## SrPtAl<sub>6</sub> (P4/mmm, tetragonal), H<sub>i</sub><sup>0</sup>, 32-site supercell
PBEsol results
density of states within about 0.4 eV of the Fermi energy: 0.280 states/eV per atom

## MgZrAg (P4/nmm, tetragonal)
EAM (force field) results
remark: doubtful: it relaxed to a cell whose proportions differ from the given one's by over 8%
frequency of the lowest Γ-point optical mode (negative values denote imaginary frequencies): 81.22 1/cm

## Ca2PtPdSn4 (Amm2), neutral Pd vacancy, 32-atom cell, from the pure elements
r2SCAN results
defect formation enthalpy ΔH<sub>f</sub>: 1.89 eV

## Ca<sub>2</sub>Mg<sub>3</sub>Au<sub>2</sub>Ga (Cm, monoclinic), (010) facet, thickness t = 10.9 Å
r2SCAN results
average nearest-neighbor distance: 2.789 Å
vertical distance between the film's topmost and bottommost nuclei: 8.941 Å
minimum distance between any two atoms: 2.625 Å

## InGa<sub>3</sub>P<sub>3</sub>As (Amm2, orthorhombic)
r2SCAN results
calculated widest gap in the density of states around E<sub>F</sub>: 1.322 eV
calculated ε(lowest unoccupied) − ε(highest occupied): 1.322 eV

## La<sub>6</sub>In<sub>2</sub>CN (Fm-3m, cubic)
PET-OMat-S (machine-learned potential) results
ΔH<sub>f</sub>: -0.64 eV/atom

## Sc6FeSe2 (P-62m), (10-10) surface, 12.7 Å film
PET-OMat-S (machine-learned potential) results
E<sub>surf</sub>: 0.48 J m-2

## Ga<sub>3</sub>Al<sub>4</sub>As<sub>7</sub> (I-4m2, tetragonal)
r2SCAN results
cell parameter a: 4.013 Å
c-axis length: 39.69 Å

## trirutile Ta<sub>2</sub>VO<sub>6</sub>, (100) facet, thickness t = 7.1 Å
PBEsol results
remark: not the ground state
E<sub>surf</sub>: 1.20 J m-2

## Ta4GaAlC2 (P-6m2), (11-20) surface, 7.7 Å film
PBEsol results
E<sub>surf</sub>: 3.03 J m-2

## Sr2AuCu3Sn4 (P-4m2), neutral Sr vacancy, 30-atom cell
r2SCAN results
average outward movement of the atoms coordinating the defect site: -0.017 Å
maximum displacement of a host atom from its unrelaxed position: 0.200 Å

## SrGe<sub>2</sub>I<sub>6</sub>, V<sub>I</sub><sup>0</sup> (next to 1 Ge and 2 Sr) in a sheet, 27-site supercell
r2SCAN results
remark: doubtful
E<sub>vac</sub> − E<sub>CBM</sub>: 3.77 eV

## Lu2Ir2O7 (Fd-3m), S substituting for O (next to 4 Lu), 1 in 28
r2SCAN results
cell parameter a: 10.18 Å
average distance from the dopant site to its 4 nearest neighbors: 2.450 Å
volume change per atom: 3.490 %

## Pt<sub>5</sub>AlSi (P4/mmm, tetragonal), V<sub>Pt</sub><sup>0</sup> (12-fold site), 28-site supercell
PBEsol results
density of states within about 0.4 eV of the Fermi energy: 0.404 states/eV per atom

## B19 TiPt (Pmma), (110) surface, 5.9 Å film
HSE06 results
density of states within about 0.2 eV of the Fermi energy: 0.545 states/eV per atom

## CoPt<sub>2</sub>Ni<sub>3</sub> (P-3m1, trigonal), (10-10) facet, thickness t = 6.8 Å
HSE06 results
calculated bandgap energy: 0.00 eV

## NbSe2Br2 (C2/m), sheet, 2 layers
rVV10 results
remark: doubtful
conduction-band effective mass: 1.25 m_0

## Y<sub>4</sub>HfTiIr<sub>2</sub>Si<sub>4</sub> (I-42m, tetragonal)
r2SCAN results
DOS spin polarization near E<sub>F</sub>: 4.96 %

## V2S (P4/nmm), neutral S-on-V antisite (14-fold site), 24-atom cell
LDA results
density of states within about 0.4 eV of the Fermi energy: 0.762 states/eV per atom

## NaAg2TlSe2 (P-3m1), (11-20) surface, 4.5 Å film
PBEsol results
VBM depth below vacuum: 4.30 eV

## Ag<sub>4</sub>Al<sub>3</sub> (Immm, orthorhombic), V<sub>Ag</sub><sup>0</sup> (next to 7 Ag and 5 Al), 35-site supercell
r2SCAN results
density of states within about 0.4 eV of the Fermi energy: 0.270 states/eV per atom

## CaAg<sub>2</sub>GeS<sub>4</sub> (I222, orthorhombic)
PBEsol results
ΔH<sub>f</sub>: -0.71 eV/atom

## MnBi<sub>2</sub>FeO<sub>6</sub> (R-3, rhombohedral)
r2SCAN results
density of states within about 0.4 eV of the Fermi energy: 0.198 states/eV per atom
DOS spin polarization near E<sub>F</sub>: -33.89 %
largest local magnetic moment (spin contribution): 3.602 μB

## HgZn<sub>2</sub>S<sub>3</sub> (Fdd2, orthorhombic), (010) facet, thickness t = 11.7 Å
HSE06 results
VBM depth below vacuum: 6.54 eV